First-principles data

We ran GGA-PBEsol on the band of the rock of CH3 bonded to C (4 modes per cell) at the reacting site after the step Ru(dmbd)(CO)3 → Ru(dmbd)(CO)2* + CO* (dmbd = 2,3-dimethylbutadiene) on bare Mo(110) (1.1 nm² cell) (remark: such values missed their lab check in r2SCAN+rVV10; the product may have lower forms) and found that its harmonic wavenumber (intensity-weighted mean) is 985 cm-1.
We ran GGA-PBEsol on the band of the Si-O stretch of OH bonded to Si (mixed with the bend of OH bonded to Si; motion of the slab's own bonds; one mode per cell) at the reacting site before the step O-Hf(OMe)3* → O-HfH(OMe)2* + H2C=O (earlier: Hf(OMe)4 monomer binds at O-H and loses OMe as MeOH) on α-cristobalite SiO2(101) with 4.9 single silanols per nm² (1.6 nm² cell) (remark: such values missed their lab check in r2SCAN+rVV10) and found that its harmonic wavenumber is 989 cm-1.
When a gain peak (mostly the scissor of NH2 bonded to Si) in the infrared difference spectrum (after less before, reacting groups only, field normal to the surface, 20 cm-1 line width) of the step N-H* + RuCp2 → N-Ru(C5H5)* + CpH on β-Si3N4(0001) with 6.0 NH2 and 6.0 NH per nm² (1.5 nm² cell) is calculated with r2SCAN+rVV10 (remark: such values missed their lab check in r2SCAN+rVV10; the product may have lower forms), the harmonic wavenumber is 1505 cm-1.
When the band of the bend of CH bonded to two C and Hf (the 5th highest in wavenumber of 6 such; 2 modes per cell) at the reacting site after the step HfCp(NMe2)3 → Hf(C5H5)(NMe2)2* + NMe2* on pristine Si(100) in the p(2×2) asymmetric-dimer structure (slab model with a cell area of 1.2 nm²) is calculated with GGA-PBEsol (remark: the product may have lower forms), the harmonic wavenumber (intensity-weighted mean) is 903 cm-1.
We ran r2SCAN+rVV10 on the band of the antisymmetric Ru-O stretch of O bonded to C and three Ru (one mode per cell) at the reacting site after the step MeOH → OMe* + H* (MeOH dissociates at a bond to H) on Ru(0001), with a quarter layer of O in hcp hollows (2×2) (slab model with a cell area of 1.0 nm²) (remark: such values missed their lab check in r2SCAN+rVV10; the product may have lower forms) and found that its harmonic wavenumber is 369 cm-1 and its harmonic wavenumber with D in place of H is 354 cm-1.
When the band of the rock of CH3 bonded to Si (mixed with the antisymmetric Si-C stretch of CH3 bonded to Si; the lower in wavenumber of 2 such; 2 modes per cell) at the reacting site after the step O-H* + SiMe3(NMe2) → O-SiMe3* + HNMe2 on AlN(10-10) with OH and H coadsorbed one per site on all first-layer Al and N atoms respectively (slab model with a cell area of 0.9 nm²) is calculated with rev-vdW-DF2 (remark: the product may have lower forms), the harmonic wavenumber (intensity-weighted mean) is 734 cm-1.
We ran r²SCAN on Li on Ga's site next to P on N's site in wurtzite GaN (P63mc) (charge -2, C3v symmetry, local vibrational mode: the 7th highest of 7, in a phonon gap) (remark: its lab check passed, but had no case like this) and found that its harmonic wavenumber is 389 cm-1 and its harmonic wavenumber (⁶Li in place of ⁷Li at the defect's Li) is 392 cm-1.
When the band of the bend of CH bonded to two C and two W (mixed with the bend of CH bonded to two C and W; the highest in wavenumber of 5 such; 2 modes per cell) at the reacting site after the step RuCp2 → Ru(C5H5)* + C5H5* on bare W(110) (1.1 nm² cell) is calculated with r2SCAN+rVV10 (remark: such values missed their lab check in r2SCAN+rVV10; the product may have lower forms), the harmonic wavenumber (intensity-weighted mean) is 1300 cm-1 and the harmonic wavenumber with D in place of H is 1138 cm-1.
We ran GGA-PBEsol on the band of the Hf-O stretch of OH bonded to two Hf (the lower in wavenumber of 2 such; one mode per cell) at the reacting site after the step O-H* + HfBr4 → O-HfBr3* + HBr on hydroxylated monoclinic HfO2(-111) with terminal and bridging OH densities of 2.3 and 2.3 nm⁻² respectively (slab model with a cell area of 1.3 nm²) (remark: such values missed their lab check in r2SCAN+rVV10; the product may have lower forms; less sure, as it couples to atoms that were held) and found that its harmonic wavenumber is 424 cm-1.
We ran GGA-PBEsol on the band of the Ga-O stretch of O bonded to Ga and Si (mixed with the Si-O stretch of O bonded to Ga and Si; one mode per cell) at the reacting site after the step O-H* + SiMe3(NMe2) → O-SiMe3* + HNMe2 on GaAs(110), with one OH on each top Ga and one H on each top As (1.4 nm² cell) (remark: the product may have lower forms) and found that its harmonic wavenumber is 480 cm-1.
When the C–Ga complex (C_Al–Ga_Al) in alpha-alumina (charge +2, C1 symmetry, local vibrational mode: the 3rd highest of 3, mostly of atoms other than the defect's C) is calculated with HSE06 at r2SCAN's lattice (remark: its lab check passed, but had no case like this), the harmonic wavenumber is 1078 cm-1.
When the N–vacancy complex (N_O–V_La) in A-type lanthanum oxide (charge +1, at a 4-fold site of O, C1 symmetry, local vibrational mode: the 3rd highest of 3) is calculated with r²SCAN (remark: its lab check passed, but had no case like this), the harmonic wavenumber is 674 cm-1 and the harmonic wavenumber (¹⁵N in place of ¹⁴N at the defect's N) is 671 cm-1.
We ran r2SCAN+rVV10 on a gain peak (mostly the bend of CH bonded to two C and Ru; the highest in wavenumber of 3 such) in the infrared difference spectrum (after less before, reacting groups only, field normal to the surface, 20 cm-1 line width) of the step RuCp2 → C10H9Ru* + H* (RuCp2 dissociates at a C-H bond of a ring) on p(2×2)-O on Ir(111) at a quarter monolayer in fcc hollows (slab model with a cell area of 1.0 nm²) (remark: such values missed their lab check in r2SCAN+rVV10; the product may have lower forms) and found that its harmonic wavenumber is 1426 cm-1.
We ran r²SCAN on the Al–N complex (Al_Ge–N_Ge) in diamond-cubic germanium (Fd-3m) (at the measured lattice, charge 0, C3v symmetry, local vibrational mode: the 3rd highest of 4, shared by the defect's N and Al, 2-fold degenerate) and found that its harmonic wavenumber is 325 cm-1, its harmonic wavenumber (64-site cell, one k-point) is 330 cm-1 and its harmonic wavenumber (¹⁵N in place of ¹⁴N at the defect's N) is 324 cm-1.
When the P–F complex (P_Si–F_i) in zincblende Si0.5Ge0.5 (an ordered alloy, charge 0, Cs symmetry, local vibrational mode: the 7th highest of 7, in a phonon gap) is calculated with r²SCAN (remark: its lab check passed, but had no case like this), the harmonic wavenumber is 261 cm-1.
We ran r²SCAN on the O–O complex (O_P–O_P) in 3C-gallium phosphide (charge +2, C2v symmetry, local vibrational mode: the highest of 6 found about its light atoms, shared by the defect's O and O) and found that its harmonic wavenumber is 459 cm-1, its harmonic wavenumber (64-site cell, one k-point) is 462 cm-1 and its harmonic wavenumber (¹⁸O in place of ¹⁶O at both of the defect's O) is 436 cm-1.